Simulation summary

With r2SCAN, we obtain for Hf4AlC2P (space group #187) a principal component of the electric field gradient at the phosphorus site of -0.21 ×10²¹ V/m² and a η of the EFG at P of 0.00.
Calculations on NiRuRh6 (space group #123) with r2SCAN yield a principal component of the electric field gradient at the nickel site of -3.25 ×10²¹ V/m², a η of the EFG at Ni of 0.01, an unsigned quadrupole coupling constant (QCC) of Ni of 12.7 MHz, a highest nuclear quadrupole resonance frequency of nickel of 6.36 MHz, a principal component of the electric field gradient at the ruthenium site of -0.57 ×10²¹ V/m² and a η of the EFG at Ru of 0.51.
Calculations on BaBiO2F (space group #11) with r2SCAN yield a principal component of the electric field gradient at the barium site of 11.5 ×10²¹ V/m², a η of the EFG at Ba of 0.38, an unsigned quadrupole coupling constant (QCC) of Ba of 65.6 MHz, a highest nuclear quadrupole resonance frequency of barium of 33.6 MHz, a principal component of the electric field gradient at the bismuth site of -60.3 ×10²¹ V/m² and a η of the EFG at Bi of 0.74.
With r2SCAN, we obtain for Sr3Zn2 (space group #127) a principal component of the electric field gradient at the zinc site of 1.59 ×10²¹ V/m², a η of the EFG at Zn of 0.23, an unsigned quadrupole coupling constant (QCC) of Zn of 4.70 MHz and a highest nuclear quadrupole resonance frequency of zinc of 1.40 MHz.
With r2SCAN, we obtain for Mn2GaSe4 (space group Fd-3m) a principal component of the electric field gradient at the manganese site of 1.06 ×10²¹ V/m², a η of the EFG at Mn of 0.00, an unsigned quadrupole coupling constant (QCC) of Mn of 8.45 MHz, a highest nuclear quadrupole resonance frequency of manganese of 2.54 MHz, a principal component of the electric field gradient at the gallium site of 0.00 ×10²¹ V/m² and a principal component of the electric field gradient at the selenium site of 17.5 ×10²¹ V/m².
With r2SCAN, we obtain for Bi2CdO2Se2 (space group #137) a principal component of the electric field gradient at the oxygen site of -0.56 ×10²¹ V/m², a η of the EFG at O of 0.62, an unsigned quadrupole coupling constant (QCC) of O of 0.348 MHz, a highest nuclear quadrupole resonance frequency of oxygen of 0.098 MHz, a principal component of the electric field gradient at the selenium site of -12.7 ×10²¹ V/m² and a η of the EFG at Se of 0.19.
Calculations on Ba2IrGa6 (space group P-3m1) with r2SCAN yield a principal component of the electric field gradient at the barium site of -0.14 ×10²¹ V/m², a η of the EFG at Ba of 0.00, an unsigned quadrupole coupling constant (QCC) of Ba of 0.792 MHz, a highest nuclear quadrupole resonance frequency of barium of 0.396 MHz, a principal component of the electric field gradient at the gallium site of -10.6 ×10²¹ V/m² and a η of the EFG at Ga of 0.13.
Calculations on PdAg2Zn (space group #123) with r2SCAN yield a principal component of the electric field gradient at the zinc site of 2.36 ×10²¹ V/m², a η of the EFG at Zn of 0.00, an unsigned quadrupole coupling constant (QCC) of Zn of 6.96 MHz and a highest nuclear quadrupole resonance frequency of zinc of 2.09 MHz.